Calculated properties

Crystal & System & Functional & Remark & Energy with respect to the bulk monoclinic (P21/c) phase and isolated H$_{2}$O at 0 K [meV per cation] & Parent bulk phase energy with the monoclinic (P21/c) bulk set to zero [meV per cation] \\
\hline
unsupported (010) nanosheet comprising 6 cationic layers of orthorhombic Pca21-Hf$_{0.5}$Zr$_{0.5}$O$_{2}$ & polar axis along c, alternating Hf and Zr planes, 1 H$_{2}$O adsorbed per 27 Å² surface cell on each side & PBEsol on r2SCAN+rVV10 geometries & not checked against measurements & 249.3 & 55.2 \\